We ran rev-vdW-DF2 on an ordered monolayer of the carboxylic acid C5H10O2 (R-COOH → RCOO* + H*, R = butyl, H* on a surface anion) on clean wz-ZnO(10-10) surface (4.47 molecules per nm², 3 per cell) (remark: this kind of calculation missed its lab check) and found that its monolayer thickness (from the uncoated surface's top atom to the molecules', not counting H) is 6.5 Å.
When a Si atom (bonded to 2 H and 2 C, and to 2 Cu of the surface) of intact adsorbed SiH2Me2 on Cu(111) (clean surface) (coverage 1.14 per nm²) is calculated with PBEsol ΔSCF on r2SCAN+rVV10 geometries (remark: not checked against measurements), the core-level Si 2p3/2 binding-energy shift (relative to Si bonded to 2 H and 2 C in gaseous SiH2Me2, after adding the adsorbate-free surface's work function) is -1.11 eV.
When the band of the bend of CH bonded to two C and Ru (mixed with the C-C stretch of CH bonded to two C and Ru; the 4th highest in wavenumber of 5 such; 2 modes per cell) at the reacting site before the step O-Ru(C5H5)* + H2O + H2O → O-Ru(OH)* + CpH + H2O (earlier: RuCp2 binds at O-H and loses Cp as CpH) on α-cristobalite SiO2(101) with a single-silanol density of 4.9 nm⁻² (1.6 nm² cell) is calculated with rev-vdW-DF2 (remark: such values missed their lab check in r2SCAN+rVV10), the harmonic wavenumber (intensity-weighted mean) is 963 cm-1.
When Ni(C2H4)Cl adsorbed on Al-terminated Ni2Al3(10-11) is calculated with rev-vdW-DF2 (remark: this method missed its lab check; a bond is so stretched that an adsorbate may be little more than its pieces), the formation energy (against Ni(s), CH4(g), HCl(g) and H2(g)) is -1.11 eV.